Calculated properties

gas-phase reaction between MoO2F2 and SiH2Cl2 yielding the addition product MoO(SiH2ClO)ClF2 by ωB97X-D3(BJ) => Si-Cl distance (broken bond, in the product) 3.48 Å, Si-Cl Mayer bond order (broken bond, in the product) 0.00, Mo-Cl distance (new bond in the product) 2.30 Å, Mo-Cl Mayer bond order (new bond in the product) 1.05, Si-O distance (new bond in the product) 1.65 Å, Si-O Mayer bond order (new bond in the product) 1.03